First-principles data

Formula & Symmetry & System & Theory & Result \\
\hline
CsCuVO$_{4}$ & Pna2$_{1}$, #33 & - & r2SCAN+U & maximum on-site magnetic moment 0.71 Bohr magnetons; magnetization 0.00 T; E(lowest non-FM order) − E(FM) -1 meV per magnetic atom \\
ScTiNbB$_{6}$ & R3m, #160 & - & DFT (r2SCAN) & ρ$_{ph}$(300 K) along the best-conducting direction (r2SCAN) 7.97 uOhm cm; maximum-to-minimum directional resistivity ratio from the r²SCAN functional 1.04; phonon-limited resistivity at 77 K from the Ziman formula (r2SCAN) 0.32 uOhm cm; phonon-limited temperature coefficient of resistivity α (r2SCAN, 300 K) 0.519 % per K; r2SCAN Drude scattering time τ at 300 K 52.1 fs; unscreened plasma frequency ω$_{p}$ from the r²SCAN functional 3.41 eV \\
ScSe & P-6m2 & - & DFT (r2SCAN) & magnetic moment 0.44 μB per atom \\
MgLi2SiTe4 & I-4 & - & DFT (r2SCAN) & ε$_{∞}$ 5.49; frequency of the softest optical mode at the Brillouin-zone center 47 cm^-1; ω$_{max}$(Γ) with LO–TO splitting 368 cm^-1 \\
Mg3ScTi15N20 & R3m & - & DFT (r2SCAN) & magnetic moment 0.00 μB per atom \\
Sr2HfSi2O8 & R-3m & - & hybrid DFT (HSE06) & calculated E$_{g}$ (direct) 5.08 eV \\
CaY$_{4}$Ni$_{2}$Bi & I4/mcm, #140 & - & DFT (r2SCAN) & magnetic moment 0.00 μB per atom \\
O1-cobalt(IV) oxide & P$\bar{3}$m1, #164 & - & r2SCAN+U+rVV10 & four-phonon contribution to the total scattering rate of heat-carrying phonons at 300 K (BTE, r2SCAN+U) 5.0 %; r2SCAN+U BTE phonon MFP at 50% thermal conductivity accumulation at 300 K 106.5 nm \\
Mg3BiN & P63/mmc & - & r2SCAN+rVV10 & V/N 17.2 Å^3/atom \\
LiNbIr$_{8}$ & Cm, #8 & (20$\bar{1}$)-oriented surface & DFT (r2SCAN) & surface energy γ 2.51 J m-2 \\
AgTe & Pbca & temperature: 600, bands: hse06, carriers: electrons, doping: 19 & AMSET without the carriers' screening of phonons (r2SCAN's bands fitted to HSE06's, with spin-orbit coupling) & ratio of POP to total scattering rate for electrons in the pristine crystal at T = 600 K 77 %; 1/τ$_{POP}$ (electrons, pure crystal, 600 K) 92.4 per ps; AMSET n-type conductivity at 600 K for n = 10¹⁹ cm⁻³ 35 S/cm; Seebeck coefficient calculated with AMSET at 600 K and an electron concentration of 10¹⁹ cm⁻³ -469 μV/K \\
Ga$_{4}$GeSe$_{4}$ & I$\bar{4}$, #82 & - & TASK & TASK-calculated energy separation between the lowest direct gap and the fundamental gap 0.00 eV \\